Calculated properties

crystal  system  method  remark  result
amorphous SiO2 with 4.1×10¹⁴ OH/cm²  reaction O-H* + O-Hf(OMe)3* → (O)2Hf(OMe)2* + MeOH (later ligand exchange; following O-H* + Hf(OMe)4 → O-Hf(OMe)3* + MeOH; the grafted Hf is bonded to one O and two OH of the surface), A = 1.45 nm² per surface cell  HSE06-D3(BJ)//r2SCAN+rVV10  r2SCAN+rVV10 missed its lab check on barriers; one patch of a glass that a learned potential made  activation energy 0.20 eV; activation energy of the reverse reaction starting from the adsorbed products 0.33 eV; energetic span of the reaction path, desorption included (largest rise from any state to a later one) 0.61 eV
Si0.5Ge0.5(100)-(2×1), with one H on each dimer atom  etch step (*Si)2(*SiH)GeF + HF(g) + H2O(g) → (*Si)(*SiH)GeF2 + *SiH + H2O(g) (HF breaking the Ge-Si back bond, with H2O as the proton's relay), initial bond lengths at one Ge site: Ge–F 1.76 Å, Ge–Si 2.40, 2.41, 2.45 Å, cell area 1.22 nm²  rev-vdW-DF2//r2SCAN+rVV10  r2SCAN+rVV10 missed its lab check on barriers; one random arrangement of the alloy; other bonds change too  intrinsic barrier from the adsorbed state 1.63 eV; E_TS − E_separated reactants 0.67 eV; E_a,rev (from the adsorbed products) 1.05 eV
H-covered Si(001)-2×1 with unrebonded SB steps  reaction PH3(g) + H* → PH2* + H2(g) (exchange with a surface group; the two bonds swap partners) at a surface Si atom at a step's edge, 4.73 nm² cell  ωB97M-V//r2SCAN+rVV10  not checked against measurements  forward reaction barrier from the adsorbed state 2.62 eV; E_TS − E(separated reactants) 2.35 eV; activation energy of the reverse reaction starting from the adsorbed products 2.47 eV; energetic span of the reaction path, desorption included (largest rise from any state to a later one) 2.62 eV
clean molybdenum (110) surface  reaction MoO2Cl2 → MoO2Cl* + Cl* at a full inhibitor layer of pyridine (bound by pyridine → C5H4N* + ½ H2; 4.6 per nm²), A = 1.54 nm² per cell  rev-vdW-DF2//r2SCAN+rVV10  not checked against measurements; the adsorbed precursor is ionized, so this holds only at about one per cell  transition-state energy relative to the adsorbed state 0.93 eV
amorphous HfO2 with 6.7×10¹⁴ OH/cm²  reaction O-H* + Hf(NMe2)4 → O-Hf(NMe2)3* + HNMe2 (first ligand exchange), A = 1.19 nm² per surface cell  r2SCAN+rVV10  this method missed its lab check on barriers; a barrierless path may exist; a lower path may exist; one patch of a glass that a learned potential made  forward reaction barrier from the adsorbed state 0.38 eV; E_TS − E(separated reactants) -1.81 eV; activation energy of the reverse reaction starting from the adsorbed products 1.36 eV; energetic span of the reaction path, desorption included (largest rise from any state to a later one) 1.08 eV
non-crystalline SiCN hydrogenated to 39 at.% H (cell formula Si36N22C28H54)  reaction Si-C + HCl → Si-Cl + H-C of one molecule with one Si-C bond, for the bond with the lowest-energy transition state found  PBE0-D3(BJ) on r2SCAN+rVV10 geometries  barely checked against measurements; the glass is a bond-switching model; probably about 0.2 eV too low, to judge by coupled cluster on molecules; the molecule may have easier ways to react  reaction barrier measured from the molecule's most stable state beside the bond 0.31 eV
(0001) surface of β-Si3N4 terminated by NH2 (6.0 nm⁻²) and NH (6.0 nm⁻²)  etch step (*N)2(*NH)SiF + HCl(g) + NH3(g) → (*N)2SiClF···*NH2 + NH3(g) (HCl adding across the Si-N back bond (to *NH), with NH3 as the proton's relay), simulation cell of 1.50 nm²  RPBE//r2SCAN+rVV10  r2SCAN+rVV10 missed its lab check on barriers; a higher saddle may lie on the way; the saddle covers only a later part of the step  activation energy relative to the start of the reaction path 2.96 eV; energy of the transition state with respect to the infinitely separated reactants 2.41 eV
bare Ru(0001)  reaction C6H15O3Si* + H2 → Si(nPr)(OMe)3 + H* at a full inhibitor layer of trimethoxy(propyl)silane (bound by Si(nPr)(OMe)3 → SiC6H15O3* + ½ H2; 1.9 per nm²), 1.57 nm² cell  RPBE//r2SCAN+rVV10  r2SCAN+rVV10 missed its lab check on layers' densities and losses; a barrierless path may exist; a higher saddle may lie on the way; the adsorbed molecule has a nearly broken bond; the reference surface relaxed to a lower form  transition-state energy relative to the adsorbed state -0.10 eV
bare TiN(100)  reaction Hacac → acac* + H* (by O-H scission, with the H going to the surface's N; Hacac = acetylacetone (enol)), 1.16 nm² cell  RPBE//r2SCAN+rVV10  r2SCAN+rVV10 missed its lab check on barriers; a structure isn't fully relaxed  transition-state energy relative to the adsorbed state 0.76 eV; energy of the transition state with respect to the separated reactants 0.66 eV
otherwise hydrogen-terminated Ge(110) surface  reaction Si2H6(g) → Si2H5* + H* (dissociative adsorption) at two bonded surface atoms (bare Ge and bare Ge), A = 1.36 nm² per surface cell  HSE06-D3(BJ)//r2SCAN+rVV10  r2SCAN+rVV10 missed its lab check on barriers  forward reaction barrier from the adsorbed state 0.73 eV; E_TS − E(separated reactants) 0.12 eV; activation energy for the back reaction 1.99 eV; overall energy barrier (largest rise from any state to a later one) 0.73 eV
4H-polytype SiC, (000-1) surface with bilayer steps, remaining dangling bonds terminated by H  reaction C2H5* → H* + C2H4(g) (β-hydride elimination; the group's β H atom goes to the Si atom that bore the alkyl) at two neighbouring atoms of a step's edge (Si-C2H5 and Si-H), A = 2.62 nm² per surface cell  r2SCAN+rVV10  not checked against measurements  activation energy 3.33 eV; activation energy of the reverse reaction starting from the adsorbed products 2.25 eV
hydroxylated anatase TiO2(001), with 4.7 terminal OH per nm²  etch step *Ti + *OH + HBr(g) → *Ti-Br + H2O(g) (HBr turning OH into H2O), 1.28 nm² cell  rev-vdW-DF2//r2SCAN+rVV10  not checked against measurements; a barrierless path may exist; a higher saddle may lie on the way; the saddle covers only a later part of the step  activation energy from the initial state 0.37 eV; E_TS − E_separated reactants -0.18 eV
W(110) whose terrace holds 3.5 Cl atoms per nm²  etch step *WCl3 + *Cl → WCl4(g) (the W is an adatom, and takes Cl from the terrace), surface area of 1.13 nm² per cell  rev-vdW-DF2//r2SCAN+rVV10  not checked against measurements; a higher saddle may lie on the way  activation energy 0.56 eV
clean copper (111) surface  reaction pyrrole → C4H4N* + H* (by C-H scission), A = 0.88 nm² per cell  rev-vdW-DF2//r2SCAN+rVV10  r2SCAN+rVV10 missed its lab check on barriers  transition-state energy relative to the adsorbed state 1.43 eV; energy of the transition state with respect to the separated reactants 0.79 eV
amorphous Al2O3 with 7.2 OH per 100 Å² of surface  reaction PhSH → SPh* + H* (by S-H scission; PhSH = benzenethiol), A = 1.11 nm² per cell  ωB97M-V//r2SCAN+rVV10  r2SCAN+rVV10 missed its lab check on barriers; one patch of a glass that a learned potential made; the slab has a lower form  transition-state energy relative to the adsorbed state 0.90 eV; energy of the transition state with respect to the separated reactants -0.23 eV
Si0.25Ge0.75(001)-2×1:H  reaction H* + H* → H2(g) (recombinative desorption) at the two atoms of one dimer (Si-H and Si-H), A = 2.51 nm² per surface cell  rev-vdW-DF2//r2SCAN+rVV10  r2SCAN+rVV10 missed its lab check on barriers; one random arrangement of the alloy  activation energy 2.43 eV; activation energy of the reverse reaction starting from the adsorbed products 0.64 eV